Calculated properties

With r²SCAN+rVV10 with independent particles and HSE06's gap, at 589 nm, we obtain for LiSbO2 in C2/c, no. 15 a refractive-index anisotropy Δn at 589 nm (when below the direct energy gap) of 0.183 and a real part of the refractive index at 589 nm (provided the direct gap exceeds the photon energy) of 2.10.
With a calculation of effective masses (r²SCAN on HSE06's structure, without spin-orbit coupling), we obtain for ordered CaSe0.5S0.5 in R-3m, no. 166 a depth of the highest opposite-spin valence state below the valence band maximum of 0.00 eV.